TiN(111) having a complete layer of O at the next N positions with H on one O in three, as against amorphous SiO2 with 4.1 OH/nm², initial uptake of WF6 with no inhibitor, gas-phase precursor at a pressure of 10 Pa | transition-state theory on r2SCAN+rVV10 (no better than guessing on published processes) (remark: this method missed its lab check on sticking probabilities; first steps on ideal surfaces, not a film's selectivity; one patch of a glass that a learned potential made; the slab has a lower form; this approach missed its lab check on selectivity) | log₁₀(r(oxidised TiN)/r(SiO2)), T = 250 °C: 3.8 | log₁₀(r(oxidised TiN)/r(SiO2)), T = 400 °C: 3.3 | log₁₀(r(oxidised TiN)/r(SiO2)), T = 550 °C: 3.0